At the transition-state theory on r²SCAN+rVV10 level, tetrakis(dimethylamido)hafnium adsorbed on a full inhibitor layer of 1-octanethiol (bound by OctSH → C8H17S* + ½ H2; 5.7 per nm²), less one molecule per cell, on clean Ru(0001) surface (1.57 nm² supercell, gas pressure 10 Pa) (remark: not checked against measurements; the reference layer relaxed to a lower form; with estimated vibrations) shows a log10 of the equilibrium fractional coverage by the intact molecule at 250 °C, ignoring reactions of -10.1. At the r²SCAN+rVV10 level, hydridodimethylaluminium adsorbed on amorphous SiO2 with 4.1 OH per nm² (1.45 nm² cell) (remark: one patch of a glass that a learned potential made; the slab has a lower form) shows a change in the surface-normal dipole moment per cell on adsorption, positive if its positive end is on the vacuum side of -0.17 e Å, a zero-point correction to the adsorption energy, ΔE_ZPE of 0.07 eV and an adsorption entropy from harmonic vibrational frequencies at 250 °C and 1 bar of -190 J/(mol K). According to transition-state theory on rev-vdW-DF2//r²SCAN+rVV10, (1-ethyl-1,4-cyclohexadiene)(ethylbenzene)ruthenium adsorbed on Co native oxide surface model: wurtzite CoO(0001), 5.7 OH/nm², all bridging (1.40 nm² supercell) (remark: not checked against measurements; crowded by its periodic images; this method nearly closes the oxide's gap) has an Arrhenius Ea for molecular desorption at 250 °C of 0.71 eV, a log10[k_des,mol (s⁻¹)] at 150 °C of 9.9, a log10[k_des,mol (s⁻¹)] at 250 °C of 11.5 and a log10[k_des,mol (s⁻¹)] at 350 °C of 12.6. According to r²SCAN+rVV10, the reaction Ru(acac)(CO)2* + H2 → RuH(CO)2* + Hacac on hydroxylated monoclinic ZrO2(-111), with 4.5 bridging OH per nm², carrying the product of Ru(acac)2(CO)2 → Ru(acac)(CO)2* + acac* (1.33 nm² supercell) (remark: the precursor's own reaction is doubtful) has a Bader charge of the reacting Ru atom at the transition state of 1.25 e. According to r²SCAN+rVV10, trichloro(cyclopentadienyl)hafnium adsorbed on clean c-TaN(100), distorted (1.54 nm² supercell) (remark: its electronic state is in doubt; the ideal slab's distortion is peculiar to this cell) has a change in the surface-normal dipole moment per cell on adsorption, positive if its positive end is on the vacuum side of -0.32 e Å, a ΔΦ of 0.22 eV, a zero-point correction to the adsorption energy, ΔE_ZPE of 0.04 eV and an adsorption entropy from harmonic vibrational frequencies at 250 °C and 1 bar of -220 J/(mol K). According to optB88-vdW//r²SCAN+rVV10, tricarbonyl(2,3-dimethylbutadiene)ruthenium adsorbed on amorphous HfO2 with 6.7 F per nm² (1.19 nm² cell) (remark: not checked against measurements; one patch of a glass that a learned potential made; the slab has a lower form) has a ΔE_ads for the molecularly adsorbed state (negative = stable) of -1.22 eV. At the optB88-vdW//r²SCAN+rVV10 level, H2 adsorbed on O-terminated TiN(111) (a complete O layer on the sites of the next N layer, H on a third of the O) carrying the product of O-H* + WF6 → O-WF5* + HF (0.93 nm² supercell) (remark: not checked against measurements) shows a ΔE_ads for the molecularly adsorbed state (negative = stable) of -0.13 eV. According to r²SCAN+rVV10, the reaction Ru(tmm)(CO)3 → C7H5O3Ru* + H* (by C-H scission; Ru(tmm)(CO)3 = tricarbonyl(trimethylenemethane)ruthenium) at a full inhibitor layer of aniline (bound by aniline → C6H6N* + ½ H2; 2.7 per nm²), less one molecule per cell, on bare W(110) (1.48 nm² cell) has a r‡(C–H) for the reacting atoms of 1.72 Å, a r‡(H–W) for the reacting atoms of 1.77 Å and a r‡(C–W) for the reacting atoms of 2.13 Å. At the transition-state theory on rev-vdW-DF2//r²SCAN+rVV10 level, the reaction O-H* + MoF6 → O-MoF5* + HF (with that O pulled off the surface in the product's settled form) on hydroxylated wurtzite ZnO(0001) (5.6 bridging OH/nm²) (1.08 nm² supercell, gas pressure 10 Pa) (remark: this method missed its lab check on sticking probabilities; includes a rearrangement of the surface; the polar slab has an unscreened field; the saddle may be that of another motion) shows a log10 of net reaction events per site per second at 150 °C, disregarding competing reactions of 3.9, a log10 of net reaction events per site per second at 250 °C, disregarding competing reactions of 4.2, a log10 of net reaction events per site per second at 350 °C, disregarding competing reactions of 4.2 and a log10 of net reaction events per site per second at 450 °C, disregarding competing reactions of 4.1. At the transition-state theory on r²SCAN+rVV10 level, the reaction Ru(tmm)(CO)3 → Ru(tmm)(CO)2* + CO (Ru(tmm)(CO)3 = tricarbonyl(trimethylenemethane)ruthenium) at a full inhibitor layer of aniline (bound by aniline → aniline*; 0.9 per nm²) on amorphous Al2O3 with 7.2 F per nm² (1.11 nm² cell, gas at 10 Pa) (remark: not checked against measurements; an unconfirmed saddle; one patch of a glass that a learned potential made; the slab has a lower form; with estimated vibrations) shows an Arrhenius Ea of the reaction from the adsorbed state at 250 °C of 1.83 eV, a log10 of the attempt frequency for reaction from the adsorbed state in s⁻¹ at 250 °C of 12.8, a log10[k(250 °C)/s⁻¹] for the adsorbed precursor state reacting of -4.9, a log10(k_rev/s⁻¹) at 250 °C of 10.1 and a log10 γ (γ = reaction probability per collision) at 250 °C of -16.4. According to ωB97M-V//r²SCAN+rVV10, the reaction N-H* + MoO2Cl2 → N-MoO2Cl* + HCl at a full inhibitor layer of octylphosphonic acid (bound by OctPO3H2 + NH2* → PC8H18O3* + NH3; 4.3 per nm²), less one molecule per cell, on a-Si3N4 surface bearing 4.3 NH2 groups and 4.3 NH groups per nm² (1.16 nm² supercell) (remark: not checked against measurements; its edge-sharing tetrahedra may be unusually reactive; one patch of a glass that a learned potential made; the reference layer relaxed to a lower form; the slab has a lower form) has a reaction energy before product desorption, relative to the separated reactants of 0.22 eV. At the optB88-vdW//r²SCAN+rVV10 level, the reaction MoOCl3* + H2 → MoHOCl2* + HCl on Cu2O(100) with 5.6 bridging OH per nm² (a model of copper's native oxide), carrying the product of O-H* + MoOCl4 → O-MoOCl3* + HCl (1.43 nm² cell) (remark: not checked against measurements; the precursor's own reaction is doubtful) shows an activation barrier from the adsorbed state of 1.09 eV, a transition-state energy referenced to the reactants at infinite separation of 0.97 eV, a reaction energy before product desorption, relative to the separated reactants of 0.94 eV, an overall reaction energy, separated reactants to separated products of 1.28 eV and a by-product desorption energy of 0.35 eV.